DFT results

Hf2PdSb3 in No. 115, Au at the Pd position, 1 of 4 replaced; HSE; density of states within about 0.4 eV of the Fermi level: 0.371 states/eV per atom
MnFe11Pt4Pd2Ni2 in No. 107; GGA-PBEsol; density of states within about 0.4 eV of the Fermi level: 0.990 states/eV per atom; spin polarisation near the Fermi level: -24.50 %; largest spin moment on one atom: 2.944 μB; energy of mixing from Fe6Pt2PdNi and Mn6Pt2PdNi in the P4mm structure: 8.405 meV/atom
RuCo2GeSi2 in No. 99; r²SCAN; density of states within about 0.4 eV of the Fermi level: 0.337 states/eV per atom; spin polarisation near the Fermi level: -23.45 %; largest spin moment on one atom: 0.969 μB
Ba2Pt6SnGe in No. 12, neutral native Ge interstitial, 30 atoms per supercell; BLYP; density of states within about 0.4 eV of the Fermi level: 0.395 states/eV per atom
Ba3Mg2Al7 in No. 12, Cd at the Mg position, 1 of 6 replaced; MS-B86bl; density of states within about 0.4 eV of the Fermi level: 0.421 states/eV per atom
CaPt3Al2 in No. 191; TPSS (remark: doubtful); density of states within about 0.4 eV of the Fermi level: 0.262 states/eV per atom
MgYAg6 in C2/m, neutral Y vacancy, 32-atom cell; DFT-LDA; density of states within about 0.4 eV of the Fermi level: 0.396 states/eV per atom
U2O2Cl5 in No. 65; r²SCAN (remark: doubtful); density of states within about 0.4 eV of the Fermi level: 0.579 states/eV per atom; spin polarisation near the Fermi level: 99.74 %